VCuZn6 (P4/mmm) was studied in PBEsol, where its N(E) within ~0.4 eV of EF equals 0.465 states/eV per atom. Within r²SCAN, the (10-10) face of AuPdPt2Mg4 (R-3m) (film thickness 3.9 Å) is found to have a work function Φ of 3.85 eV. Within r²SCAN+SOC, the (110) surface of GaGe2Bi (I-42d) (8.5 Å film) is found to have a specific surface energy of 0.67 J/m². Iridium incorporated on the molybdenum sublattice (Ir(Mo)) in beta-MoSi2 (1 out of 9) was studied in HSE06, where its theoretical highest occupied to lowest unoccupied eigenvalue gap equals 0.000 eV. Iron incorporated on the copper sublattice (Fe(Cu)) in chalcopyrite AlCuTe2 (1 out of 8) was studied in HSE06, where its theoretical maximum gap around the Fermi energy equals 1.777 eV, its theoretical highest occupied to lowest unoccupied eigenvalue gap equals 1.777 eV, its net μ_spin per cell equals 3 μB and its highest spin moment of any atom equals 2.812 μB. Experiment gives undoped AlCuTe2 (chalcopyrite, I-42d) a band gap of 2.06 eV (300 K). Within HSE06, Mo2WNb (F-43m) (remark: doubtful) is found to have a N(E) within ~0.4 eV of EF of 0.421 states/eV per atom. Within r²SCAN, the (111) surface of Cu2P (Fm-3m) (6.2 Å film) is found to have a specific surface energy of 0.87 J/m². Within r²SCAN, the (100) face of In3Ni (P4_2/mnm) (film thickness 10.1 Å) is found to have a specific surface energy of 0.77 J/m². NiAgK2Br6 (R-3) was studied in SevenNet-0 (machine-learned potential), where its volume per atom equals 29.2 Å³ per atom. Within r²SCAN, a neutral Ti vacancy (site 3 of 3) in Ti7TaC4 (R3m) (24-atom cell) is found to have a mean outward NN displacement Δr around the defect of 0.053 Å and a maximum host-atom displacement Δr_max of 0.082 Å. Within vdW-DF-cx, the (11-20) face of ZnVSrF6 (P312) (film thickness 5.4 Å) is found to have a net magnetic moment μ of 0.33 Bohr magnetons per atom. The (110) surface of LaYRuCu (F-43m) (4.9 Å film) was studied in WC, where its N(E) within ~0.2 eV of EF equals 0.756 states/eV per atom.